Simulation summary

compound  symmetry  system  theory  remark  result
LiS₂Sc  R3̄m, No. 166  -  r2SCAN meta-GGA  -  calculated density 2.69 g/cm^3; energy above the convex hull of competing phases -83 meV/atom; cohesive energy 4.90 eV atom⁻¹
ordered Cs₂Hg₁.₅Zn₁.₅GeSe₆  C2, No. 5  temperature: 100  r2SCAN meta-GGA  -  lattice contribution to the c-axis thermal conductivity at 100 K from Boltzmann transport theory at the r2SCAN level 0.41 W m-1 K-1
Ca₂FeMo₃O₁₂  C2/c, No. 15  -  r²SCAN+U  -  calculated band gap Eg 2.4 eV
ordered K₃Ta₁.₅Nb₁.₅O₁₂B₂  P6̄2m, No. 189  -  HSE06 hybrid DFT  -  calculated smallest direct band-gap energy Eg,dir 3.83 eV; calculated fundamental gap including spin–orbit effects 3.82 eV
AlCoFe₁₄  Cmmm, No. 65  -  phonons alone in PBEsol, with the spins held in order, at 300 K  -  electron mean free path due to electron-phonon scattering at 300 K 6.7 nm; resistivity due to electron-phonon scattering at 300 K 20.75 uOhm cm
AlFe₂LiO₈Rh₂  P4₃2₁2, No. 96  temperature: 300, grain: 50  Boltzmann equation in r²SCAN+U  without scattering by spins  orientation-averaged phonon thermal conductivity at T = 300 K from r²SCAN+U Boltzmann transport calculations 21.76 W m-1 K-1; lattice thermal conductivity along the least conductive direction at 300 K (BTE, r2SCAN+U) 21.72 W m-1 K-1; κ_lat anisotropy ratio (max/min) at 300 K from BTE calculations using r2SCAN with a Hubbard U correction 1.00; average κ_lat (r2SCAN+U, 300 K, grain size 50 nm) 5.1 W m-1 K-1
B₂NiO₆Sn  R3̄, No. 148  -  r²SCAN+U  -  mean free path at which the normalized cumulative κph reaches 0.5 at 300 K in r²SCAN+U BTE calculations 66.3 nm; four-phonon contribution to the total scattering rate of heat-carrying phonons at 300 K (BTE, r2SCAN+U) 3.3 %; relative increase in r²SCAN+U κph at T = 300 K with isotope scattering switched off 4.3 %
La₄Nb₄O₂₇W₅  P4/mmm, No. 123  wavelength: 633, thickness: 10  r²SCAN, from the optical spectrum  -  intraband plasma frequency 3.25 eV